Simulation summary

At the r2SCAN level, Lu<sub>3</sub>Zr<sub>4</sub>Pd<sub>4</sub> (I4/mmm) shows a magnetic moment of 0.00 μB/atom.
At the r2SCAN+rVV10 level, NbMo<sub>2</sub>O<sub>8</sub> (C2/m) (remark: the magnetic order is undecided) shows a magnetic moment of 0.04 μB/atom.
At the HSEsol level, Al3TeSeS (P-1) shows a magnetic moment of 0.00 μB/atom.
At the r2SCAN level, Sc2Fe2RuAl (Cmcm) shows a magnetic moment of 0.00 μB/atom.